Calculated properties

| Compound | Space group | Case | Functional | Remark | Surface energy [J/m²] |
|---|---|---|---|---|---|
| Al3BP3As(100) | Pmm2, orthorhombic | 9.2-Å-thick slab | MS2 | doubtful: it includes the strain energy of another functional's geometry | 0.89 |
| CaCsBr3(100) | Cmcm, orthorhombic | 8.6-Å-thick slab | HSE06 | - | 0.26 |
| Nb3Ti4(101) | I4/mmm, tetragonal | 9.7-Å-thick slab | MACE-MPA-0 (machine-learned potential) | - | 1.90 |
| AlNiPtCo(11-20) | R3m, rhombohedral | 8.1-Å-thick slab | HSE06 | doubtful: it includes the strain energy of another functional's geometry | 1.39 |
| Zr2Ni7 | C2/m | (001) surface, 11.9 Å film | EAM (force field) | - | 2.02 |
| Sn6Co4Y(001) | I-42m, tetragonal | 13.9-Å-thick slab | r²SCAN+rVV10 | doubtful: it includes the strain energy of another functional's geometry | 1.25 |
| PdCo4(11-20) | R-3m, rhombohedral | 8.9-Å-thick slab | SevenNet-l3i5 (machine-learned potential) | - | 2.12 |
| KCNS(010) | Pbcm, orthorhombic | 9.9-Å-thick slab | vdW-DF-C09 | doubtful: it includes the strain energy of another functional's geometry | 0.37 |
| Ag2CuIn4 | C2/m | (110) surface, 12.2 Å film | BEEF-vdW | doubtful: it includes the strain energy of another functional's geometry | 0.63 |
| RhMg2Sr(001) | Cmcm, orthorhombic | 4.0-Å-thick slab | PBEsol | - | 0.82 |
| Sn2InPd2Au(10-10) | P-3m1, trigonal | 15.9-Å-thick slab | r²SCAN+SOC | doubtful: it includes the strain energy of another functional's geometry | 0.32 |
| ordered In0.75Ga0.25N(11-20) | R-3m, rhombohedral | 4.8-Å-thick slab | optPBE-vdW | doubtful: it includes the strain energy of another functional's geometry | 1.60 |